First-principles data

Compound; System; Method; Remark; (0/-2) charge transition level above the a-SiO2 VBM [eV]; Depth of the (0/-2) defect level below the conduction band edge of amorphous SiO2 [eV]
interstitial O atom in the vicinity of the a-Al2O3/a-SiO2 interface; interface 1, 5.6 Å into a-SiO2, charge +1: bonded to 1 O + 1 Si, charge -2: bonded to 2 Si; HSE; "one site in one model; not converged with the cell's size; this method missed its lab check"; 3.92; 3.56